| compound | symmetry | case | functional | remark | result |
|---|---|---|---|---|---|
| nickel(II) tungstate (NiWO$_4$) | No. 13 | - | Boltzmann equation in the hybrid HSE06 | without scattering by spins | κ$_{lat}$ anisotropy (most conductive over least conductive direction) at T = 300 K in HSE06 1.85; phonon thermal conductivity κ$_{ph}$ at 300 K in the direction of poorest heat conduction, calculated with HSE06 5.68 W/(m K); mean phonon thermal conductivity at 300 K from Boltzmann transport with the HSE06 hybrid functional 7.77 W/(m K) |
| GaAl7N8 | Cm | - | Boltzmann equation in r2SCAN | - | κ$_{ph}$ anisotropy ratio (max/min, 300 K, r2SCAN-BTE) 1.18; minimum over directions of the lattice thermal conductivity κ$_l$ at 300 K from r2SCAN Boltzmann transport 124.74 W/(m K); mean fractional phonon linewidth at T = 300 K from r²SCAN Boltzmann transport calculations 0.20 %; mean phonon thermal conductivity at 300 K calculated with the r2SCAN functional 139.08 W/(m K) |
| In$_2$Ti$_6$O | No. 12 | - | r2SCAN+DMFT at 600 K with no U on the anions | - | optical spectral weight ratio SW_DMFT/SW_band (0.5 eV cutoff) 98 %; daylight transmittance of a 10 nm film of the metal from dynamical mean-field theory 30 %; α$_{sol}$ (flat surface, DMFT) 46.7 %; DMFT absorption coefficient at 5000 nm 22.5 per μm; reflectivity at 5000 nm (DMFT) 80 %; band gap in the paramagnetic state (DMFT optics) 0.0 eV |
| Ga4C3 | R-3m | - | Meep, on r2SCAN with the gap of HSE06 | - | wire-grid extinction ratio (ER) at λ = 365 nm 8.4 dB; WGP transmission T (λ = 365 nm) 83 % |
| A15 Mo3Os | Pm-3n | - | DFT (r2SCAN) | - | formation energy per atom 0.0 eV per atom |
| Fe3Ga2 | R-3m | - | DFT (r2SCAN) | - | largest local moment 2.42 μ_B; magnetization 1.11 T; absolute value of the spin polarization at E$_F$ 35 %; energy gain of the FM state over the most stable alternative spin configuration 13 meV per magnetic atom |
| zinc cyanamide (ZnCN$_2$) | No. 122 | - | Boltzmann equation in r2SCAN | - | wave-like tunneling fraction of the lattice thermal conductivity at 300 K from the Boltzmann transport equation with r2SCAN 7.16 %; κ$_{ph}$ anisotropy ratio (max/min, 300 K, r2SCAN-BTE) 1.21; minimum over directions of the lattice thermal conductivity κ$_l$ at 300 K from r2SCAN Boltzmann transport 6.07 W/(m K); mean fractional phonon linewidth at T = 300 K from r²SCAN Boltzmann transport calculations 2.34 %; mean phonon thermal conductivity at 300 K calculated with the r2SCAN functional 6.51 W/(m K) |
| ZrSc$_5$N$_4$ | No. 12 | (1 0 0) surface | DFT (r2SCAN) | - | γ$_{surf}$ 1.2 J m-2 |
| CrOF | Pmmn | temperature: 300 | Boltzmann equation in the hybrid HSE06+D3 | without scattering by spins | mean phonon thermal conductivity at 300 K from Boltzmann transport with the HSE06 hybrid functional 57.99 W/(m K); lattice thermal conductivity along the least conductive direction at 300 K (BTE, HSE06) 6.16 W/(m K); lattice thermal conductivity anisotropy ratio κ$_{max}$/κ$_{min}$ at 300 K (BTE, HSE06) 18.01 |
| Pd$_3$Ti$_2$ | No. 63 | - | linear response in r2SCAN | - | electron-phonon coupling parameter λ$_{el}$-ph 0.41 |
| Ba2Ni3N2 | Aea2 | - | DFT (r2SCAN) | the magnetic order is undecided | magnetic moment 0.2 Bohr magnetons per atom |
| Rb3LaSb2O6 | P-3m1 | - | r2SCAN+rVV10 | - | mean atomic volume 21 A^3/atom |